Simulation summary

According to PET-OMat-S (machine-learned potential), the (010) surface of Ag2CuAl (Cm) (7.4 Å film) has a surface energy γ of 1.14 J/m².
At the PET-OMAD-S (machine-learned potential) level, the (010) surface of TiW3 (Cmmm) (6.7 Å film) shows a surface energy γ of 3.08 J/m².